{"formula": "MgZnCl4", "sg": "P-4m2", "xc": "rev-vdW-DF2", "remark": "doubtful", "mh* (harmonic average over directions) [m_0]": 1.693}
{"formula": "α-PbO", "sg": "P4/nmm", "xc": "optB88-vdW", "mh* (harmonic average over directions) [m_0]": 2.856}
{"formula": "WMoS4", "case": "free-standing 2D crystal", "xc": "DFT-PBE", "remark": "doubtful", "mh* (harmonic average over directions) [m_0]": 0.485}
{"formula": "GeSn2S3Se3", "case": "sheet", "xc": "DFT (r2SCAN)", "mh* (harmonic average over directions) [m_0]": 0.538}
{"formula": "vacancy-ordered double perovskite Cs2GeCl6", "case": "lattice parameters set to Cs2SnCl6 values", "xc": "DFT-PBE", "remark": "doubtful", "mh* (harmonic average over directions) [m_0]": 2.827}
{"formula": "B3N2P", "sg": "Imm2", "case": "[100] axis strained uniaxially by -1.6%", "xc": "DFT (LDA)", "remark": "doubtful: the gap is so narrow that the bands may be inverted", "mh* (harmonic average over directions) [m_0]": 0.270}
{"formula": "InGaAl2Se6", "sg": "Cm", "case": "biaxially strained by +1.2% in the (001) plane", "xc": "GLLB-SC", "remark": "doubtful", "mh* (harmonic average over directions) [m_0]": 0.796}
{"formula": "YNbO4", "sg": "P21", "xc": "DFT-PBEsol", "mh* (harmonic average over directions) [m_0]": 1.753, "G_VRH [GPa]": 78.93, "aggregate Young's modulus Y (VRH) [GPa]": 200.9, "ν (Hill average)": 0.273, "vL (polycrystal) [km s⁻¹]": 6.612}
{"formula": "La2ScAlO6", "sg": "P4/mmm", "xc": "LAK", "mh* (harmonic average over directions) [m_0]": 0.776}
{"formula": "HfSnO4", "sg": "Pmma", "xc": "DFT (r2SCAN)", "mh* (harmonic average over directions) [m_0]": 4.022}
{"formula": "YInO3", "sg": "R32", "xc": "DFT-PBEsol", "remark": "doubtful", "mh* (harmonic average over directions) [m_0]": 1.761}
{"formula": "Ca2BeF6", "sg": "Immm", "xc": "DFT-PBEsol", "mh* (harmonic average over directions) [m_0]": 4.361}